Relaxed structures from a DFT study of H on N's site at the threading edge (a-type) dislocation in AlN (P63mc)

They can include metastable forms and reference structures, such as a clean host or a free molecule. Learned potentials proposed many of the starting structures, and made any amorphous part.

The defect in the dipole's cell (Al340HN339), relaxed in r2SCAN:
680
Lattice="26.4386 0 -0.0002 1.6211 26.9622 -0.0001 0 0 9.9566" pbc="T T T"
Al 22.297 16.133 0.049
Al 23.584 18.796 0.086
Al 20.998 19.809 0.058
Al 19.899 21.972 0.087
N 11.9 8.887 1.841
N 9.05 9.119 1.82
N 22.111 0.123 1.901
N 18.85 0.212 1.905
N 25.387 0.188 1.898
N 2.259 0.344 1.896
N 15.505 0.447 1.9
N 5.575 0.512 1.895
N 12.187 0.648 1.901
N 8.894 0.72 1.904
N 20.52 2.825 1.896
N 23.728 2.799 1.895
N 0.527 2.874 1.896
N 17.282 2.941 1.899
N 3.808 3.021 1.898
N 7.14 3.23 1.891
N 13.972 3.152 1.899
N 10.601 3.392 1.909
N 22.151 5.478 1.89
N 25.299 5.49 1.891
N 2.021 5.592 1.892
N 19.001 5.551 1.892
N 15.824 5.705 1.896
N 5.19 5.769 1.883
N 12.599 5.957 1.902
N 9.427 6.453 1.889
N 20.684 8.211 1.882
N 23.728 8.168 1.883
N 26.775 8.228 1.883
N 3.357 8.386 1.884
N 17.673 8.351 1.881
N 6.322 8.578 1.877
N 14.727 8.57 1.876
N 22.239 10.883 1.875
N 25.226 10.887 1.875
N 1.747 11.041 1.879
N 19.276 11.015 1.874
N 4.677 11.256 1.879
N 16.364 11.251 1.878
N 13.471 11.492 1.866
N 7.525 11.595 1.861
N 10.548 11.684 1.851
N 23.739 13.538 1.861
N 20.79 13.645 1.859
N 26.668 13.686 1.874
N 3.136 13.929 1.879
N 17.907 13.945 1.881
N 14.985 14.146 1.873
N 6.034 14.191 1.873
N 9.025 14.318 1.868
N 12.038 14.307 1.867
N 22.287 16.198 1.886
N 25.176 16.292 1.856
N 1.6 16.591 1.879
N 19.457 16.634 1.887
N 4.52 16.823 1.877
N 16.507 16.815 1.874
N 7.504 16.967 1.875
N 10.526 17.012 1.874
N 13.541 16.958 1.874
N 23.659 18.859 1.919
N 26.406 19.234 1.858
N 21.157 19.267 1.935
N 2.898 19.447 1.876
N 18.113 19.473 1.853
N 5.916 19.598 1.88
N 15.104 19.607 1.878
N 8.98 19.681 1.881
N 12.052 19.684 1.88
N 24.042 21.709 1.886
N 27.352 21.969 1.898
N 4.14 22.153 1.89
N 16.772 22.215 1.895
N 7.337 22.294 1.889
N 13.644 22.329 1.89
N 10.502 22.355 1.889
N 22.075 24.4 1.915
N 25.429 24.451 1.903
N 2.332 24.644 1.896
N 18.651 24.74 1.898
N 5.628 24.817 1.893
N 15.364 24.91 1.899
N 8.899 24.973 1.895
N 12.123 25.011 1.897
N 19.864 22.084 1.953
Al 19.545 18.487 2.44
Al 22.702 20.439 2.442
Al 22.114 1.933 2.476
Al 18.882 2.019 2.477
Al 25.359 1.988 2.476
Al 2.196 2.129 2.479
Al 15.581 2.232 2.477
Al 5.495 2.282 2.484
Al 8.902 2.544 2.478
Al 12.247 2.453 2.476
Al 20.557 4.621 2.478
Al 23.725 4.596 2.478
Al 0.463 4.666 2.48
Al 17.375 4.738 2.478
Al 3.64 4.803 2.486
Al 14.141 4.941 2.476
Al 10.812 5.215 2.471
Al 19.131 7.344 2.48
Al 22.191 7.269 2.48
Al 25.268 7.282 2.481
Al 1.896 7.383 2.484
Al 16.113 7.496 2.481
Al 4.921 7.551 2.492
Al 13.166 7.719 2.478
Al 7.924 7.825 2.492
Al 10.397 8.061 2.454
Al 23.733 9.949 2.479
Al 20.718 9.997 2.479
Al 26.748 10.012 2.481
Al 17.746 10.146 2.478
Al 3.281 10.178 2.482
Al 6.224 10.398 2.474
Al 14.83 10.371 2.474
Al 11.948 10.643 2.47
Al 9.062 10.802 2.469
Al 22.235 12.652 2.478
Al 25.241 12.655 2.478
Al 1.753 12.826 2.48
Al 19.266 12.798 2.474
Al 4.67 13.059 2.475
Al 16.375 13.056 2.474
Al 7.56 13.347 2.478
Al 13.465 13.271 2.474
Al 10.533 13.427 2.476
Al 23.772 15.278 2.475
Al 20.734 15.401 2.468
Al 26.691 15.457 2.482
Al 3.136 15.727 2.477
Al 17.91 15.758 2.475
Al 14.983 15.937 2.473
Al 6.051 15.966 2.478
Al 9.028 16.088 2.477
Al 12.024 16.077 2.476
Al 22.243 17.896 2.548
Al 25.155 18.041 2.474
Al 1.508 18.389 2.473
Al 4.452 18.609 2.476
Al 16.578 18.616 2.464
Al 7.471 18.748 2.476
Al 13.563 18.743 2.473
Al 10.52 18.792 2.475
Al 25.828 20.964 2.457
Al 2.596 21.214 2.468
Al 18.332 21.266 2.457
Al 5.781 21.379 2.471
Al 15.19 21.398 2.47
Al 8.938 21.466 2.474
Al 12.072 21.471 2.474
Al 23.774 23.536 2.455
Al 20.258 23.749 2.468
Al 27.157 23.752 2.469
Al 4.026 23.933 2.472
Al 16.972 23.993 2.465
Al 7.297 24.083 2.472
Al 10.52 24.147 2.474
Al 13.724 24.12 2.473
Al 22.086 26.238 2.472
Al 25.379 26.266 2.471
Al 2.26 26.431 2.475
Al 18.743 26.502 2.472
Al 5.572 26.6 2.476
Al 15.43 26.7 2.475
Al 8.895 26.772 2.474
Al 12.15 26.814 2.474
Al 6.674 4.876 2.578
N 10.444 8.03 4.316
N 11.949 10.626 4.344
N 9.069 10.781 4.323
N 10.529 13.411 4.348
N 23.781 15.247 4.336
N 20.719 15.363 4.339
N 25.138 18.029 4.326
N 19.545 18.451 4.341
N 22.669 20.507 4.349
N 18.881 2.044 4.388
N 22.118 1.954 4.387
N 25.362 2.011 4.384
N 2.198 2.158 4.384
N 5.506 2.324 4.388
N 15.582 2.262 4.388
N 12.244 2.481 4.394
N 8.896 2.576 4.399
N 20.561 4.633 4.381
N 23.727 4.608 4.38
N 0.464 4.681 4.38
N 3.648 4.824 4.38
N 17.381 4.75 4.382
N 6.8 4.99 4.357
N 14.153 4.953 4.383
N 10.827 5.221 4.391
N 19.138 7.339 4.371
N 22.194 7.269 4.372
N 25.269 7.283 4.373
N 1.894 7.379 4.372
N 4.906 7.537 4.368
N 16.13 7.481 4.367
N 7.891 7.74 4.365
N 13.202 7.692 4.359
N 23.735 9.944 4.367
N 20.715 9.986 4.366
N 26.756 10.002 4.367
N 17.738 10.125 4.366
N 3.288 10.163 4.368
N 14.826 10.348 4.364
N 6.23 10.369 4.369
N 22.231 12.642 4.364
N 25.253 12.639 4.361
N 1.765 12.81 4.365
N 19.245 12.77 4.361
N 4.685 13.036 4.368
N 16.363 13.032 4.366
N 7.574 13.327 4.354
N 13.453 13.252 4.358
N 26.691 15.446 4.363
N 3.145 15.706 4.367
N 17.906 15.733 4.368
N 6.06 15.95 4.364
N 14.973 15.916 4.364
N 9.029 16.077 4.361
N 12.016 16.063 4.36
N 1.502 18.365 4.366
N 4.449 18.597 4.37
N 16.571 18.593 4.367
N 7.469 18.743 4.37
N 13.557 18.732 4.369
N 10.516 18.788 4.369
N 25.786 20.955 4.398
N 2.578 21.216 4.385
N 18.296 21.229 4.371
N 5.773 21.387 4.38
N 15.188 21.394 4.376
N 8.935 21.472 4.378
N 12.07 21.474 4.377
N 23.778 23.559 4.394
N 20.286 23.839 4.39
N 27.151 23.769 4.387
N 4.022 23.955 4.384
N 16.971 24.016 4.389
N 7.297 24.103 4.384
N 13.723 24.135 4.385
N 10.519 24.162 4.383
N 22.088 26.27 4.396
N 25.384 26.292 4.389
N 2.261 26.459 4.385
N 18.744 26.545 4.389
N 5.574 26.631 4.385
N 15.426 26.729 4.39
N 8.896 26.799 4.389
N 12.148 26.837 4.389
N 22.249 17.841 4.493
Al 5.215 5.769 4.945
Al 12.624 5.963 4.945
Al 9.467 6.523 4.929
Al 9.069 9.07 4.939
Al 22.277 16.06 4.916
Al 19.442 16.621 4.949
Al 23.682 18.963 4.857
Al 21.117 19.32 4.883
Al 22.106 0.146 4.965
Al 18.843 0.238 4.965
Al 25.388 0.215 4.963
Al 2.26 0.373 4.964
Al 5.578 0.545 4.962
Al 15.507 0.471 4.969
Al 8.9 0.738 4.962
Al 12.191 0.668 4.963
Al 20.518 2.838 4.964
Al 23.728 2.814 4.964
Al 0.527 2.894 4.963
Al 3.808 3.045 4.958
Al 17.281 2.958 4.962
Al 13.978 3.171 4.961
Al 7.14 3.288 4.951
Al 10.61 3.412 4.958
Al 22.151 5.481 4.964
Al 25.298 5.496 4.964
Al 2.02 5.598 4.962
Al 19.004 5.552 4.962
Al 15.835 5.707 4.956
Al 20.683 8.201 4.967
Al 23.729 8.161 4.968
Al 26.779 8.221 4.968
Al 17.673 8.335 4.966
Al 3.359 8.376 4.968
Al 6.336 8.549 4.962
Al 14.734 8.547 4.963
Al 11.907 8.863 4.952
Al 22.234 10.864 4.97
Al 25.235 10.87 4.97
Al 1.761 11.025 4.969
Al 19.259 10.99 4.968
Al 4.694 11.233 4.966
Al 16.35 11.227 4.963
Al 13.46 11.472 4.961
Al 7.55 11.563 4.963
Al 10.543 11.659 4.958
Al 23.751 13.505 4.976
Al 20.759 13.607 4.975
Al 26.684 13.67 4.969
Al 3.157 13.906 4.966
Al 17.884 13.921 4.961
Al 14.967 14.127 4.964
Al 6.057 14.167 4.967
Al 9.031 14.304 4.962
Al 12.027 14.29 4.963
Al 25.175 16.291 4.973
Al 1.614 16.57 4.966
Al 4.533 16.805 4.969
Al 16.495 16.802 4.965
Al 13.533 16.947 4.966
Al 7.512 16.957 4.967
Al 10.526 17.004 4.965
Al 26.393 19.205 4.987
Al 2.888 19.434 4.973
Al 18.118 19.455 4.987
Al 5.914 19.595 4.97
Al 15.106 19.601 4.969
Al 8.981 19.68 4.968
Al 12.054 19.682 4.967
Al 24.009 21.757 4.975
Al 27.336 21.984 4.963
Al 4.135 22.169 4.967
Al 16.781 22.222 4.973
Al 19.741 22.195 5.024
Al 7.339 22.306 4.966
Al 13.655 22.334 4.968
Al 10.508 22.363 4.966
Al 22.057 24.441 4.975
Al 25.425 24.486 4.964
Al 2.329 24.671 4.965
Al 5.629 24.843 4.966
Al 18.649 24.774 4.986
Al 15.372 24.926 4.967
Al 8.905 24.991 4.965
Al 12.13 25.025 4.965
Al 22.24 17.895 6.712
N 23.699 18.91 6.727
N 11.9 8.886 6.82
N 9.05 9.119 6.799
N 13.471 11.492 6.844
N 7.525 11.595 6.839
N 10.548 11.684 6.83
N 23.744 13.54 6.849
N 9.025 14.319 6.846
N 12.038 14.307 6.846
N 22.295 16.13 6.802
N 25.166 16.306 6.844
N 21.123 19.31 6.798
N 19.899 22.04 6.788
N 22.109 0.12 6.88
N 18.85 0.207 6.882
N 25.386 0.187 6.877
N 2.259 0.344 6.874
N 15.511 0.438 6.88
N 5.575 0.512 6.873
N 12.189 0.646 6.879
N 8.895 0.719 6.882
N 20.519 2.823 6.874
N 23.727 2.798 6.874
N 0.527 2.873 6.874
N 17.282 2.939 6.877
N 3.808 3.021 6.876
N 13.974 3.149 6.879
N 7.14 3.23 6.87
N 10.602 3.391 6.887
N 22.15 5.477 6.869
N 25.298 5.49 6.869
N 2.021 5.592 6.87
N 19 5.55 6.871
N 15.825 5.705 6.875
N 5.19 5.769 6.861
N 12.6 5.956 6.88
N 9.427 6.452 6.867
N 20.684 8.211 6.861
N 23.728 8.168 6.861
N 26.775 8.228 6.862
N 3.357 8.386 6.863
N 17.673 8.351 6.86
N 6.322 8.577 6.856
N 14.727 8.57 6.854
N 22.239 10.883 6.853
N 25.227 10.887 6.854
N 1.747 11.042 6.857
N 19.276 11.016 6.855
N 4.677 11.256 6.857
N 16.365 11.253 6.856
N 20.788 13.65 6.855
N 26.668 13.689 6.851
N 3.137 13.929 6.857
N 17.909 13.949 6.856
N 14.985 14.147 6.851
N 6.035 14.191 6.851
N 1.602 16.59 6.854
N 19.482 16.647 6.851
N 4.52 16.823 6.855
N 16.513 16.815 6.852
N 7.505 16.967 6.854
N 10.528 17.012 6.853
N 13.544 16.958 6.853
N 26.404 19.228 6.87
N 2.896 19.444 6.858
N 18.134 19.454 6.868
N 5.916 19.598 6.859
N 15.112 19.605 6.86
N 8.981 19.681 6.86
N 12.055 19.683 6.86
N 24.029 21.71 6.892
N 27.354 21.971 6.865
N 4.141 22.153 6.867
N 16.789 22.209 6.856
N 7.338 22.294 6.867
N 13.652 22.327 6.866
N 10.505 22.354 6.866
N 22.079 24.392 6.895
N 25.428 24.448 6.884
N 2.332 24.643 6.874
N 18.661 24.714 6.887
N 5.628 24.817 6.871
N 15.366 24.906 6.874
N 8.899 24.972 6.873
N 12.124 25.01 6.874
Al 10.812 5.214 7.449
Al 10.397 8.061 7.433
Al 11.948 10.643 7.448
Al 9.062 10.802 7.447
Al 17.926 15.766 7.447
Al 25.838 20.971 7.438
Al 2.596 21.213 7.445
Al 5.781 21.379 7.45
Al 27.159 23.75 7.449
Al 22.113 1.931 7.455
Al 18.88 2.015 7.456
Al 25.358 1.987 7.455
Al 2.196 2.129 7.457
Al 15.584 2.227 7.458
Al 5.495 2.282 7.462
Al 8.902 2.544 7.457
Al 12.248 2.451 7.455
Al 20.557 4.62 7.457
Al 23.724 4.595 7.457
Al 0.463 4.666 7.459
Al 17.375 4.736 7.456
Al 3.64 4.803 7.464
Al 14.142 4.939 7.455
Al 19.131 7.344 7.459
Al 22.191 7.269 7.458
Al 25.267 7.281 7.459
Al 1.896 7.383 7.463
Al 16.113 7.496 7.46
Al 4.921 7.551 7.47
Al 13.167 7.718 7.456
Al 7.924 7.825 7.47
Al 23.733 9.95 7.458
Al 20.719 9.997 7.458
Al 26.749 10.012 7.46
Al 17.747 10.147 7.457
Al 3.281 10.179 7.46
Al 6.224 10.398 7.452
Al 14.831 10.371 7.452
Al 22.237 12.652 7.455
Al 25.244 12.655 7.457
Al 1.752 12.828 7.457
Al 19.264 12.801 7.455
Al 4.671 13.058 7.453
Al 16.377 13.059 7.451
Al 7.561 13.347 7.456
Al 13.466 13.271 7.452
Al 10.533 13.427 7.454
Al 23.767 15.285 7.464
Al 20.754 15.419 7.462
Al 26.686 15.464 7.45
Al 3.135 15.727 7.454
Al 14.989 15.937 7.453
Al 6.052 15.966 7.456
Al 9.029 16.088 7.455
Al 12.026 16.077 7.455
Al 25.099 18.061 7.455
Al 1.505 18.381 7.458
Al 19.594 18.491 7.485
Al 4.452 18.608 7.455
Al 16.585 18.611 7.458
Al 7.472 18.748 7.455
Al 13.568 18.743 7.454
Al 10.522 18.792 7.454
Al 22.74 20.354 7.451
Al 18.349 21.258 7.451
Al 15.201 21.398 7.455
Al 8.94 21.466 7.452
Al 12.075 21.471 7.453
Al 23.775 23.529 7.457
Al 20.284 23.697 7.466
Al 4.026 23.933 7.45
Al 16.965 23.986 7.454
Al 7.298 24.082 7.451
Al 10.52 24.146 7.452
Al 13.725 24.118 7.452
Al 22.083 26.231 7.457
Al 25.378 26.263 7.452
Al 2.26 26.43 7.453
Al 18.75 26.486 7.464
Al 5.572 26.599 7.454
Al 15.43 26.697 7.454
Al 8.895 26.771 7.452
Al 12.151 26.813 7.452
Al 6.674 4.876 7.557
N 6.8 4.99 9.335
N 19.139 7.339 9.349
N 4.905 7.537 9.347
N 16.132 7.482 9.346
N 7.891 7.74 9.343
N 13.203 7.692 9.337
N 10.445 8.03 9.294
N 23.734 9.947 9.346
N 20.716 9.99 9.345
N 26.754 10.005 9.346
N 17.743 10.131 9.344
N 3.288 10.163 9.346
N 14.827 10.348 9.342
N 6.231 10.369 9.347
N 11.95 10.626 9.322
N 9.069 10.782 9.301
N 22.233 12.647 9.338
N 25.249 12.649 9.339
N 1.766 12.809 9.343
N 19.258 12.791 9.34
N 4.685 13.036 9.347
N 16.368 13.034 9.344
N 7.574 13.328 9.332
N 13.456 13.253 9.337
N 10.53 13.411 9.327
N 23.752 15.282 9.337
N 20.775 15.429 9.341
N 26.694 15.44 9.333
N 3.143 15.705 9.346
N 17.93 15.736 9.343
N 14.984 15.917 9.343
N 6.06 15.95 9.342
N 9.03 16.077 9.339
N 12.021 16.064 9.339
N 25.047 18.013 9.327
N 1.474 18.357 9.346
N 4.44 18.596 9.349
N 16.601 18.59 9.349
N 7.467 18.742 9.348
N 13.567 18.732 9.348
N 10.519 18.788 9.348
N 22.847 20.285 9.336
N 18.215 21.272 9.332
N 22.116 1.947 9.366
N 18.88 2.035 9.367
N 25.361 2.008 9.363
N 2.198 2.158 9.362
N 5.506 2.324 9.366
N 15.585 2.254 9.366
N 12.244 2.482 9.372
N 8.895 2.577 9.377
N 20.56 4.63 9.359
N 23.726 4.606 9.358
N 0.463 4.68 9.358
N 17.381 4.748 9.36
N 3.647 4.824 9.358
N 14.155 4.951 9.361
N 10.827 5.221 9.369
N 22.194 7.27 9.351
N 25.268 7.283 9.351
N 1.893 7.379 9.351
N 19.681 18.433 9.366
N 25.84 20.969 9.364
N 2.586 21.215 9.362
N 5.774 21.386 9.358
N 15.166 21.399 9.356
N 8.933 21.472 9.355
N 12.064 21.474 9.355
N 23.778 23.512 9.382
N 20.279 23.764 9.377
N 27.157 23.769 9.366
N 4.023 23.954 9.362
N 16.95 24.023 9.368
N 7.297 24.103 9.362
N 13.717 24.137 9.364
N 10.518 24.162 9.361
N 22.085 26.25 9.377
N 25.38 26.281 9.368
N 2.261 26.46 9.363
N 18.748 26.518 9.371
N 5.574 26.631 9.363
N 15.423 26.731 9.368
N 8.895 26.799 9.367
N 12.146 26.838 9.367
H 22.353 17.724 9.493
Al 22.102 0.135 9.942
Al 18.839 0.224 9.943
Al 25.385 0.21 9.941
Al 2.259 0.373 9.942
Al 5.577 0.545 9.941
Al 15.513 0.457 9.944
Al 8.899 0.739 9.94
Al 12.191 0.668 9.942
Al 20.516 2.833 9.942
Al 23.726 2.811 9.942
Al 0.526 2.893 9.941
Al 3.808 3.045 9.936
Al 17.281 2.954 9.94
Al 13.98 3.168 9.938
Al 7.14 3.288 9.929
Al 10.61 3.412 9.936
Al 22.151 5.481 9.942
Al 25.297 5.496 9.942
Al 2.019 5.598 9.94
Al 19.004 5.552 9.94
Al 15.836 5.707 9.934
Al 5.214 5.769 9.924
Al 12.626 5.962 9.923
Al 9.467 6.523 9.907
Al 20.683 8.204 9.945
Al 23.728 8.163 9.946
Al 26.778 8.222 9.946
Al 17.675 8.338 9.943
Al 3.359 8.376 9.947
Al 6.336 8.549 9.94
Al 14.735 8.547 9.941
Al 11.908 8.863 9.93
Al 9.069 9.07 9.917
Al 22.234 10.87 9.948
Al 25.233 10.875 9.948
Al 1.761 11.024 9.947
Al 19.264 11.001 9.944
Al 4.694 11.233 9.944
Al 16.351 11.229 9.941
Al 13.46 11.472 9.939
Al 7.551 11.563 9.941
Al 10.544 11.659 9.936
Al 23.744 13.516 9.949
Al 20.776 13.633 9.942
Al 26.687 13.667 9.948
Al 3.157 13.905 9.945
Al 17.887 13.927 9.94
Al 14.97 14.128 9.942
Al 6.058 14.167 9.945
Al 9.032 14.304 9.941
Al 12.029 14.291 9.941
Al 1.612 16.566 9.947
Al 19.458 16.642 9.946
Al 4.532 16.804 9.947
Al 16.51 16.803 9.942
Al 13.54 16.947 9.944
Al 7.512 16.956 9.945
Al 10.529 17.004 9.943
Al 26.352 19.208 9.935
Al 2.873 19.431 9.948
Al 18.172 19.487 9.92
Al 5.91 19.594 9.947
Al 15.124 19.604 9.943
Al 8.981 19.68 9.945
Al 12.059 19.682 9.944
Al 24.067 21.676 9.921
Al 27.354 21.983 9.946
Al 4.138 22.167 9.946
Al 7.338 22.306 9.945
Al 13.646 22.335 9.946
Al 10.505 22.363 9.945
Al 22.035 24.401 9.948
Al 25.422 24.469 9.941
Al 2.33 24.672 9.944
Al 5.629 24.843 9.944
Al 15.368 24.929 9.947
Al 8.904 24.992 9.943
Al 12.127 25.026 9.943
Al 25.187 16.272 9.95
Al 16.769 22.228 9.953
Al 18.67 24.713 9.95
